First-principles data

* adsorbed methanol on the bare (110) surface of tungsten, coverage 0.88 per nm², intact: vdW-DF2 minimum O-W distance between adsorbate O and surface W 2.34 angstrom